DFT-r2SCAN predicts that MnLa3Si6 in #63 has a largest local moment of 3.56 μ_B, a magnetisation μ_0M of 0.00 T, an absolute spin polarisation at the Fermi level of 0.0 % and an energy of the lowest non-ferromagnetic order relative to the ferromagnetic state of -65 meV per magnetic atom. r²SCAN+rVV10 gives BiFeO3 in Pcca a largest local moment of 3.60 μ_B, a magnetisation μ_0M of 0.00 T and an energy of the lowest non-ferromagnetic order relative to the ferromagnetic state of -249.3 meV per magnetic atom. Measurements on BiFeO3 (perovskite, R3c) find an ordered moment of 3.7 μB (for Fe, neutron diffraction). Measurements on BiFeO3 (rhombohedral, R3c) find a saturation magnetisation of 0.00616 T (film, weak ferromagnetism, from M-H loop). r²SCAN+rVV10 predicts that Tl2ReI6 in Fm-3m has a largest local moment of 2.05 μ_B, a magnetisation μ_0M of 0.00 T and an energy of the lowest non-ferromagnetic order relative to the ferromagnetic state of -31 meV per magnetic atom. r²SCAN+rVV10 gives NiCs2O3 in #36 a largest local moment of 1.96 μ_B and a magnetisation μ_0M of 0.35 T. DFT-r2SCAN gives Os2ZnO6 in #136 a largest local moment of 1.02 μ_B, a magnetisation μ_0M of 0.00 T and an energy of the lowest non-ferromagnetic order relative to the ferromagnetic state of -93 meV per magnetic atom. DFT-r2SCAN gives Gd3Ni3IrGa2 in C2/m (remark: the magnetic order is undecided) a largest local moment of 7.14 μ_B, a magnetisation μ_0M of 1.65 T, an absolute spin polarisation at the Fermi level of 4 % and an energy of the lowest non-ferromagnetic order relative to the ferromagnetic state of 1 meV per magnetic atom. DFT-r2SCAN gives Fe6VTa in #123 a largest local moment of 2.77 μ_B, a magnetisation μ_0M of 1.31 T and an absolute spin polarisation at the Fermi level of 27 %. r²SCAN+U predicts that Cs6V2Cl7F5 in P4/mmm (remark: the magnetic order is undecided) has a largest local moment of 1.54 μ_B and a magnetisation μ_0M of 0.00 T.